| crystal | method | remark | distance to the nearest Ru atom (at its lowest site) [Å] | height above the clean surface's outermost atom (at its lowest site) [Å] | Bader charge (at its lowest site) [e] | magnitude of its Hirshfeld spin moment (at its lowest site) [μB] |
|---|---|---|---|---|---|---|
| isolated Co adatom on Ru(0001) with 25% Pb in the top layer | GGA-PBEsol | a lower site may have been missed; the adatom is metastable, as it's lower once it enters or rearranges the surface; the added element's arrangement is assumed | 2.32 | 0.71 | 0.02 | 1.54 |